{"compound": "ferroelectric orthorhombic hafnium oxide", "system": "substitutional carbon impurity at the oxygen site neighboring a substitutional fluorine impurity at the oxygen site, charge +2, spin 1/2, on the O site with 3 Hf at a mean 2.10 Å and the O site with 3 Hf at a mean 2.10 Å, about C1 symmetry, nucleus: O with 3 Hf at 2.04 to 2.12 Å, 2.71 Å from the atom with the most spin", "method": "HSE06", "remark": "the electron may be partly the host's own", "site-projected net spin of p character (PAW sphere) [electrons]": 0.013}
{"compound": "alpha-molybdenum ditelluride", "system": "substitutional gold impurity at the molybdenum site", "method": "HSE06", "remark": "this charge state isn't settled", "minimum Au–Te interatomic distance in charge state -2 [Å]": 2.62, "Au off-site displacement, q = -2 [Å]": 0.81}
{"compound": "cubic yttrium oxide", "space_group": "Ia-3", "system": "substitutional copper impurity at the yttrium site, at the Y site with 6 O neighbors (average distance 2.28 Å), spin moment 2 μB in the 0 charge state and 1 μB in the -1 charge state, with the 0 charge state in a metastable structure", "method": "HISS", "remark": "such values missed their lab check", "lattice relaxation energy in charge state 0, starting from the relaxed structure of charge state -1 [eV]": 1.30, "HR factor, q = 0, starting at the q = -1 geometry": 35, "accepting-mode phonon energy ħΩ for charge state 0, along the 0/-1 configuration coordinate [meV]": 32, "lattice relaxation energy in charge state -1, starting from the relaxed structure of charge state 0 [eV]": 1.38, "HR factor, q = -1, starting at the q = 0 geometry": 35, "accepting-mode phonon energy ħΩ for charge state -1, along the 0/-1 configuration coordinate [meV]": 35}
{"compound": "a Si vacancy with added 4 H near the interface of pseudomorphic Si0.75Ge0.25 on Si(001)", "system": "3.4 Å into the Si from interface 1", "method": "r²SCAN", "remark": "one site in one model; not checked against measurements", "binding energy of 4 H atoms with respect to free atoms, positive for bound, Fermi level at the middle of the Si0.75Ge0.25 band gap [eV]": 12.24, "binding energy relative to 4 free H atoms (positive if bound), Fermi level at the CBM of Si0.75Ge0.25 [eV]": 11.79}
{"compound": "Cl at the Σ13 (31-40)[0001] symmetric tilt grain boundary in hcp Ru", "system": "one solute atom per 0.83 nm²", "method": "r²SCAN", "remark": "not checked against measurements; the host has moments that may be an artifact", "solute segregation energy at the fracture surface, lowest-energy site of both surfaces, relative to a substitutional site in bulk Ru (negative means attraction to the surface) [eV]": -6.70}
{"compound": "reaction Al(CH3CH(CH2)CH3)2* + CuI* → Al(CH3CH(CH2)CH3)2I* + Cu* on Al/Cu-terminated η2-CuAl(001) (axes b < c < a)", "method": "rev-vdW-DF2", "remark": "this method puts whole depositions too far uphill", "ΔrE for separately adsorbed species [eV]": 0.31}
{"compound": "F-43m GaAs host with titanium incorporated at 3.12% of the gallium lattice positions (6.9×10²⁰ cm⁻³)", "system": "periodically repeated neutral impurity with -42m point symmetry, at the pure host's r2SCAN lattice constants, SOC not included", "method": "r²SCAN", "remark": "not checked against measurements; another form is close in energy, and other methods may prefer it", "calculated mean energy of the lowest majority-channel dopant-induced gap band relative to the valence-band maximum [eV]": 0.52, "calculated EIB,bottom − EV for the lowest majority-spin impurity band in the gap [eV]": 0.46, "calculated maximum energy of the lowest majority-spin defect band in the gap above the valence band edge [eV]": 0.54, "occupied fraction of the lowest majority-spin defect band in the energy gap [%]": 100, "titanium share of the lowest majority-spin impurity-derived band in the band gap [%]": 80, "percentage of the lowest majority-spin in-gap impurity band on the neighbors of Ti [%]": 3}
{"compound": "(101) surface of α-cristobalite SiO2 with 4.9 Q³ silanols/nm²", "system": "band of the symmetric Mo-Cl stretch of Cl bonded to Mo (one mode per cell) at the reacting site before the step O-MoCl4* + H2S → O-MoCl3(SH)* + HCl (earlier: MoCl5 binds at O-H and loses Cl as HCl), in-plane cell area of 1.6 nm²", "method": "PBEsol", "remark": "such values missed their lab check in r2SCAN+rVV10", "ω_harm [1/cm]": 403}